Calculated properties

| crystal | space group | method | result |
|---|---|---|---|
| tetragonal Ti-Pd-Zn compound TiPdZn$_{6}$ | No. 123 | r2SCAN | interband contribution to ε$_{2}$ at 0.5 eV 39; interband contribution to ε$_{2}$ at 0.75 eV 33; interband contribution to ε$_{2}$ at 1 eV 35; interband contribution to ε$_{2}$ at 1.25 eV 31; interband contribution to ε$_{2}$ at 1.5 eV 24; interband contribution to ε$_{2}$ at 2 eV 24 |
| tetragonal Ca-Al compound CaAl$_{12}$ | No. 139 | r2SCAN | interband contribution to ε$_{2}$ at 3 eV 8.5; interband contribution to ε$_{2}$ at 5 eV 2.3 |
| hexagonal Ba-Sn compound BaSn$_{3}$ | No. 194 | r2SCAN | interband contribution to ε$_{2}$ at 3 eV 17; interband contribution to ε$_{2}$ at 5 eV 5.9 |
| monoclinic La$_{4}$AuAsS$_{2}$ | No. 10 | r2SCAN+rVV10 | interband contribution to ε$_{2}$ at 0.5 eV 37; interband contribution to ε$_{2}$ at 0.75 eV 33; interband contribution to ε$_{2}$ at 1 eV 20; interband contribution to ε$_{2}$ at 1.25 eV 15; interband contribution to ε$_{2}$ at 1.5 eV 11; interband contribution to ε$_{2}$ at 2 eV 3.6 |
| orthorhombic Sr-Ir-Ga compound SrIr$_{2}$Ga$_{2}$ | No. 70 | r2SCAN | interband contribution to ε$_{2}$ at 3 eV 13; interband contribution to ε$_{2}$ at 5 eV 4.9 |
| orthorhombic La-Cu-Ga compound La$_{3}$Cu$_{3}$Ga$_{2}$ | No. 63 | r2SCAN | interband contribution to ε$_{2}$ at 3 eV 8.6; interband contribution to ε$_{2}$ at 5 eV 7.9 |
| orthorhombic Ti-Ir-Zn compound TiIrZn | No. 63 | r2SCAN | interband contribution to ε$_{2}$ at 0.5 eV 17; interband contribution to ε$_{2}$ at 0.75 eV 29; interband contribution to ε$_{2}$ at 1 eV 25; interband contribution to ε$_{2}$ at 1.25 eV 18; interband contribution to ε$_{2}$ at 1.5 eV 17; interband contribution to ε$_{2}$ at 2 eV 18 |
| tetragonal tin bismuth telluride (SnBi$_{2}$Te) | No. 129 | r2SCAN+rVV10 | interband contribution to ε$_{2}$ at 3 eV 7.9; interband contribution to ε$_{2}$ at 5 eV 1.7 |
| Ba2YIn2Bi4 | C2/m | r2SCAN+rVV10 | interband contribution to ε$_{2}$ at 0.5 eV 21; interband contribution to ε$_{2}$ at 0.75 eV 12; interband contribution to ε$_{2}$ at 1 eV 13; interband contribution to ε$_{2}$ at 1.25 eV 15; interband contribution to ε$_{2}$ at 1.5 eV 12; interband contribution to ε$_{2}$ at 2 eV 14 |
| cubic Fe-Rh compound FeRh$_{7}$ | No. 225 | r2SCAN | interband contribution to ε$_{2}$ at 3 eV 15; interband contribution to ε$_{2}$ at 5 eV 4.4 |
| rhombohedral magnesium scandium niobium nitride (Mg$_{4}$ScNb$_{3}$N$_{8}$) | No. 166 | r2SCAN | interband contribution to ε$_{2}$ at 0.5 eV 4.2; interband contribution to ε$_{2}$ at 0.75 eV 4.8; interband contribution to ε$_{2}$ at 1 eV 3.3; interband contribution to ε$_{2}$ at 1.25 eV 1.2; interband contribution to ε$_{2}$ at 1.5 eV 0.40; interband contribution to ε$_{2}$ at 2 eV 0.20 |
| tetragonal calcium indium selenide (CaInSe$_{2}$) | No. 123 | r2SCAN+rVV10 | interband contribution to ε$_{2}$ at 0.5 eV 0.00; interband contribution to ε$_{2}$ at 0.75 eV 0.00; interband contribution to ε$_{2}$ at 1 eV 0.00; interband contribution to ε$_{2}$ at 1.25 eV 0.00; interband contribution to ε$_{2}$ at 1.5 eV 0.00; interband contribution to ε$_{2}$ at 2 eV 0.00 |
| rhombohedral Nb$_{2}$O$_{3}$F$_{3}$ | No. 166 | r2SCAN | interband contribution to ε$_{2}$ at 3 eV 0.84; interband contribution to ε$_{2}$ at 5 eV 1.3 |
| ScTiB4 | Immm | r2SCAN | interband contribution to ε$_{2}$ at 0.5 eV 12; interband contribution to ε$_{2}$ at 0.75 eV 18; interband contribution to ε$_{2}$ at 1 eV 8.1; interband contribution to ε$_{2}$ at 1.25 eV 6.0; interband contribution to ε$_{2}$ at 1.5 eV 11; interband contribution to ε$_{2}$ at 2 eV 18 |
| orthorhombic strontium platinum arsenide (SrPt$_{5}$As$_{2}$) | No. 71 | r2SCAN | interband contribution to ε$_{2}$ at 3 eV 10; interband contribution to ε$_{2}$ at 5 eV 6.8 |
| monoclinic La-Pd-In compound La$_{3}$Pd$_{2}$In$_{3}$ | No. 12 | r2SCAN | interband contribution to ε$_{2}$ at 0.5 eV 83; interband contribution to ε$_{2}$ at 0.75 eV 48; interband contribution to ε$_{2}$ at 1 eV 32; interband contribution to ε$_{2}$ at 1.25 eV 27; interband contribution to ε$_{2}$ at 1.5 eV 24; interband contribution to ε$_{2}$ at 2 eV 19 |